Computed values

formula  case  method  remark  binding energy (positive if bound) relative to 2 separate atoms of interstitial F 5.4 Å into the amorphous Al2O3 (Fermi level at the VBM of GaAs) [eV]  binding energy (positive if bound) relative to 2 separate atoms of interstitial F 5.4 Å into the amorphous Al2O3 (Fermi level at mid-gap of GaAs) [eV]  binding energy (positive if bound) relative to 2 separate atoms of interstitial F 5.4 Å into the amorphous Al2O3 (Fermi level at the CBM of GaAs) [eV]
an O vacancy with added 2 F near the interface of Al2O3 on As-terminated GaAs(001)  1.8 Å into the amorphous Al2O3 from interface 1, the upper As-terminated (001) face of GaAs against Al2O3  hybrid DFT (HSE06)  one site in one model; not checked against measurements  3.08  1.83  0.58